Simulation summary

Calculations on the (100) surface of Ti2Mo2N3 (space group I4/mmm) (4.2 Å film) with vdW-DF3-opt1 yield a work function Φ of 3.46 eV.

With PBEsol, we obtain for orthorhombic Co3FeGe(110) surface (space group Cmcm) (7.6 Å thick) a work function Φ of 4.54 eV.

Calculations on tetragonal Ni2Mo(001) surface (space group I4/mmm) (5.4 Å thick) with vdW-DF3-opt1 yield a work function Φ of 4.35 eV.

Calculations on the (101) surface of YHf4Ru5 (space group P4/mmm) (12.7 Å film) with r2SCAN+SOC yield a work function Φ of 3.58 eV.

Calculations on rhombohedral ordered Sr0.375Ca0.625(11-20) surface (space group R-3m) (10.0 Å thick) with HSE06 yield a work function Φ of 2.70 eV.

Calculations on a (010) film of Mg5Rh6Bi (about 13 Å thick ({110} on the underlying cubic axes), with Zn for the outermost Mg) with r²SCAN yield a work function Φ of 4.65 eV.

With r²SCAN, we obtain for orthorhombic RhNbAs2(001) surface (space group Pnma) (12.7 Å thick) a work function Φ of 4.58 eV.

With PBEsol, we obtain for the (110) surface of VMo (space group Fd-3m) (10.8 Å film) a work function Φ of 4.70 eV.